Simulation summary

## TiZrSe2S2 (P2/m, monoclinic), +1.5% biaxial strain in the (100) plane
HSE06+D3 results
lattice constant a: 6.072 Å
lattice constant b: 3.653 Å
lattice constant c: 6.314 Å
density: 4.285 g/cm³
mean distance to the nearest neighbour: 2.502 Å
shortest distance from Se to its first shell of neighbours: 2.570 Å

## ScHfIn4 (F-43m)
r2SCAN meta-GGA results
density of states within about 0.2 eV of the Fermi level: 0.458 states/eV per atom